the third transition state in the aqueous cleavage of the In-O bond of In(OH)2(H2O)-OSi(OH)3 (a cluster model of a silicate of In) by H2O2 (keeping its O-O bond), 3 further explicit waters, etchant at 1 mol/L, a path on which the metal first binds the new group; at this point: 2 H transfers | ωB97M-V/SMD//B3LYP-D4 | Wiberg bond order (WBO) of the indium–oxygen bond to the leaving group: 0.34 | IAO atomic charge at the In centre: 1.57 e | IAO charge on the leaving O: -0.99 e